DFT results

| crystal | symmetry | case | theory | remark | result |
|---|---|---|---|---|---|
| alpha-quartz SiO2 | P3221 | Ga on Si's site next to interstitial Cu, in its lowest form at each charge | r²SCAN | not checked against measurements | Ω_rel at q = 0 20.0 Å^3; dE_f/dε for biaxial strain in the (001) plane, tension positive, q = 0 -103 meV/%; rate of change of the formation energy with uniaxial-stress tensile strain along [100], q = 0, lowest value over orientations -60 meV/%; maximum ∂E_form/∂ε over orientations, uniaxial tension along [100] with lateral relaxation, charge state 0 -21 meV/% |
| rhombohedral LaAlO₃ | R3̄c, no. 167 | Mg-Ca pair (MgAl–CaLa), most favourable atomic arrangement for each defect charge | r²SCAN | rough, as the host's stress is far from linear; not checked against measurements | Ω_rel at q = 0 7.5 Å^3; dE_f/dε for biaxial strain in the (001) plane, tension positive, q = 0 -97 meV/%; rate of change of the formation energy with uniaxial-stress tensile strain along [100], q = 0, lowest value over orientations -101 meV/%; maximum ∂E_form/∂ε over orientations, uniaxial tension along [100] with lateral relaxation, charge state 0 50 meV/% |
| wurtzite AlN | P63mc | Be on Al's site next to Zr on Al's site, in its lowest form at each charge | DD-r2SCAN | not checked against measurements | Ω_rel at q = 0 3.7 Å^3; dE_f/dε for biaxial strain in the (001) plane, tension positive, q = 0 -166 meV/%; rate of change of the formation energy with uniaxial-stress tensile strain along [100], q = 0, lowest value over orientations -61 meV/%; maximum ∂E_form/∂ε over orientations, uniaxial tension along [100] with lateral relaxation, charge state 0 -56 meV/% |
| cubic GaAs | - | Au at the Ga position (AuGa), most favourable atomic arrangement for each defect charge | r²SCAN | - | relaxation volume in charge state -2 with the Fermi level at the valence band maximum 6.2 Å^3; relaxation volume in charge state -2 with the Fermi level at the conduction band minimum -29.3 Å^3; change in formation energy per unit tensile biaxial strain in the (001) plane for charge state -2 with the Fermi level at the valence band maximum -32 meV/%; strain sensitivity of the charged-state formation energy at the VBM, q = -2, uniaxial tensile stress along [110], signed per unit tensile strain -16 meV/% |
| bixbyite In2O3 | Ia-3 | N on O's site next to Si on In's site, in its lowest form at each charge | r²SCAN | not checked against measurements | relaxation volume in charge state +3 with the Fermi level at the valence band maximum 0.3 Å^3; relaxation volume in charge state +3 with the Fermi level at the conduction band minimum 16.5 Å^3 |
| zinc-blende InP | F-43m | O on P's site next to Sn on In's site, in its lowest form at each charge | HSE | the pair may not be bound | relaxation volume in charge state +2 with the Fermi level at the valence band maximum -6.9 Å^3; relaxation volume in charge state +2 with the Fermi level at the conduction band minimum 21.5 Å^3; (dE_f/dε_∥)_min over orientations, (001) biaxial strain, tension positive, q = +2, EF = E_VBM 13 meV/%; (dE_f/dε_∥)_max over orientations, (001) biaxial strain, tension positive, q = +2, EF = E_VBM 35 meV/%; strain derivative of the defect formation energy for uniaxial stress along [110] (tensile strain positive), charge state +2, EF at the VBM, minimum over defect orientations -23 meV/%; max ∂E_form/∂ε for [110] uniaxial stress, tension positive, maximum taken over orientations, charge state q = +2, εF = VBM 44 meV/% |
| 3C-SiC | F4̄3m, no. 216 | Al-Al pair (AlSi–AlSi), most favourable atomic arrangement for each defect charge | HSEsol | not checked against measurements | Ω_rel at q = 0 7.2 Å^3; lowest (most negative or least positive) strain derivative of the formation energy among defect orientations, (001) biaxial tension, q = 0 -169 meV/%; maximum dE_f/dε over defect orientations for biaxial tensile strain in the (001) plane, charge state 0 -79 meV/%; rate of change of the formation energy with uniaxial-stress tensile strain along [110], q = 0, lowest value over orientations -117 meV/%; maximum ∂E_form/∂ε over orientations, uniaxial tension along [110] with lateral relaxation, charge state 0 33 meV/% |
| rutile SnO₂ | - | Zn-Al pair (ZnSn–AlSn), most favourable atomic arrangement for each defect charge | DD-r2SCAN | the pair may not be bound; not checked against measurements | relaxation volume in charge state -3 with the Fermi level at the valence band maximum -3.6 Å^3; relaxation volume in charge state -3 with the Fermi level at the conduction band minimum -29.5 Å^3; change in formation energy per unit tensile biaxial strain in the (001) plane for charge state -3 with the Fermi level at the valence band maximum 10 meV/%; strain sensitivity of the charged-state formation energy at the VBM, q = -3, uniaxial tensile stress along [100], signed per unit tensile strain 2 meV/% |
| diamond cubic Si | Fd3̄m, no. 227 | Ga-Au pair (GaSi–AuSi), most favourable atomic arrangement for each defect charge | DD-r2SCAN | the spin is unsure | Ω_rel at q = 0 6.6 Å^3; dE_f/dε for biaxial strain in the (001) plane, tension positive, q = 0 -51 meV/%; rate of change of the formation energy with uniaxial-stress tensile strain along [110], q = 0, lowest value over orientations -57 meV/%; maximum ∂E_form/∂ε over orientations, uniaxial tension along [110] with lateral relaxation, charge state 0 9 meV/% |
| monoclinic HfO₂ | - | W at an interstitial site (Wᵢ), most favourable atomic arrangement for each defect charge | DD-r2SCAN | not checked against measurements | relaxation volume in charge state +2 with the Fermi level at the valence band maximum 13.3 Å^3; relaxation volume in charge state +2 with the Fermi level at the conduction band minimum 15.8 Å^3; change in formation energy per unit tensile biaxial strain in the (001) plane for charge state +2 with the Fermi level at the valence band maximum -156 meV/%; strain sensitivity of the charged-state formation energy at the VBM, q = +2, uniaxial tensile stress along [100], signed per unit tensile strain -16 meV/% |
| rutile GeO₂ | - | vacancy-Si pair (VO–SiGe), most favourable atomic arrangement for each defect charge | DD-r2SCAN | not checked against measurements | Ω_rel at q = 0 -1.3 Å^3; dE_f/dε for biaxial strain in the (001) plane, tension positive, q = 0 -130 meV/%; strain derivative of the defect formation energy under uniaxial tension along [100], charge state 0 -34 meV/% |
| C | Fd3̄m, no. 227 | C-Mg pair (Cᵢ–Mg_{C}), most favourable atomic arrangement for each defect charge | DD-r2SCAN | - | relaxation volume in charge state -2 with the Fermi level at the valence band maximum 19.7 Å^3; relaxation volume in charge state -2 with the Fermi level at the conduction band minimum 17.9 Å^3; (dE_f/dε_∥)_min over orientations, (001) biaxial strain, tension positive, q = -2, EF = E_VBM -1267 meV/%; (dE_f/dε_∥)_max over orientations, (001) biaxial strain, tension positive, q = -2, EF = E_VBM -549 meV/%; strain derivative of the defect formation energy for uniaxial stress along [110] (tensile strain positive), charge state -2, EF at the VBM, minimum over defect orientations -684 meV/%; max ∂E_form/∂ε for [110] uniaxial stress, tension positive, maximum taken over orientations, charge state q = -2, εF = VBM -218 meV/% |
| wurtzite ZnO | - | Os at the Zn position (OsZn), most favourable atomic arrangement for each defect charge | DD-r2SCAN | the spin is unsure; not checked against measurements | relaxation volume in charge state +1 with the Fermi level at the valence band maximum 8.5 Å^3; relaxation volume in charge state +1 with the Fermi level at the conduction band minimum 11.0 Å^3; change in formation energy per unit tensile biaxial strain in the (001) plane for charge state +1 with the Fermi level at the valence band maximum -196 meV/%; strain derivative of the defect formation energy for uniaxial stress along [100] (tensile strain positive), charge state +1, EF at the VBM, minimum over defect orientations -98 meV/%; max ∂E_form/∂ε for [100] uniaxial stress, tension positive, maximum taken over orientations, charge state q = +1, εF = VBM -31 meV/% |
| cubic Y₂O₃ | - | vacancy-Ge pair (VO–GeY), most favourable atomic arrangement for each defect charge | DD-r2SCAN | not checked against measurements | relaxation volume in charge state -1 with the Fermi level at the valence band maximum 2.1 Å^3; relaxation volume in charge state -1 with the Fermi level at the conduction band minimum -2.6 Å^3; (dE_f/dε_∥)_min over orientations, (001) biaxial strain, tension positive, q = -1, EF = E_VBM -34 meV/%; (dE_f/dε_∥)_max over orientations, (001) biaxial strain, tension positive, q = -1, EF = E_VBM -10 meV/%; strain derivative of the defect formation energy for uniaxial stress along [110] (tensile strain positive), charge state -1, EF at the VBM, minimum over defect orientations -60 meV/%; max ∂E_form/∂ε for [110] uniaxial stress, tension positive, maximum taken over orientations, charge state q = -1, εF = VBM 51 meV/% |
| Si2N2O | Cmc21 | Al on Si's site next to Al on Si's site, in its lowest form at each charge | HSE | not checked against measurements | relaxation volume in charge state -1 with the Fermi level at the valence band maximum 14.7 Å^3; relaxation volume in charge state -1 with the Fermi level at the conduction band minimum 5.4 Å^3 |
| PtAl₂ | Fm3̄m, no. 225 | vacancy-N pair (V_{Al}–Nᵢ) | r²SCAN | only metastable, as the same atoms are lower as a pair | defect relaxation volume (192-site supercell) 4.8 Å^3; shortest defect–Al distance 1.88 angstrom; N–vacancy-centre distance 2.45 angstrom; Bader charge of the N defect atom -2.05 e |
| alpha-Al₂O₃ | - | vacancy-Ga pair (VO–GaAl), most favourable atomic arrangement for each defect charge | HSE | not checked against measurements | Ω_rel at q = 0 1.3 Å^3; dE_f/dε for biaxial strain in the (001) plane, tension positive, q = 0 -25 meV/%; rate of change of the formation energy with uniaxial-stress tensile strain along [100], q = 0, lowest value over orientations -52 meV/%; maximum ∂E_form/∂ε over orientations, uniaxial tension along [100] with lateral relaxation, charge state 0 30 meV/% |
| monoclinic ZrO₂ | - | N-Ga pair (NO–GaZr), most favourable atomic arrangement for each defect charge | HSE | not checked against measurements | relaxation volume in charge state +3 with the Fermi level at the valence band maximum 6.1 Å^3; relaxation volume in charge state +3 with the Fermi level at the conduction band minimum 4.4 Å^3 |
| wurtzite BeO | P6₃mc, no. 186 | Li-F pair (LiBe–FO), most favourable atomic arrangement for each defect charge | HSEsol | the pair may not be bound; not checked against measurements | relaxation volume in charge state -2 with the Fermi level at the valence band maximum 14.1 Å^3; relaxation volume in charge state -2 with the Fermi level at the conduction band minimum -1.8 Å^3; change in formation energy per unit tensile biaxial strain in the (001) plane for charge state -2 with the Fermi level at the valence band maximum -375 meV/%; strain derivative of the defect formation energy for uniaxial stress along [100] (tensile strain positive), charge state -2, EF at the VBM, minimum over defect orientations -160 meV/%; max ∂E_form/∂ε for [100] uniaxial stress, tension positive, maximum taken over orientations, charge state q = -2, εF = VBM -102 meV/% |
| Mo₂C | Pbcn, no. 60 | O at an interstitial site (Oᵢ), most stable site, O next to 4 Mo, host C displaced off the lattice sites | r²SCAN | rough, from a coarse k-mesh | relaxation volume 8.9 Å^3 |
| HfZrO₄ | Pc, no. 7 | Ti-N pair (TiHf–NO), alloy with ordered site occupancies, energetically preferred defect structure taken separately for each charge | HSE | not checked against measurements | relaxation volume in charge state +3 with the Fermi level at the valence band maximum 1.5 Å^3; relaxation volume in charge state +3 with the Fermi level at the conduction band minimum 6.7 Å^3; change in formation energy per unit tensile biaxial strain in the (001) plane for charge state +3 with the Fermi level at the valence band maximum -18 meV/%; strain sensitivity of the charged-state formation energy at the VBM, q = +3, uniaxial tensile stress along [100], signed per unit tensile strain -26 meV/% |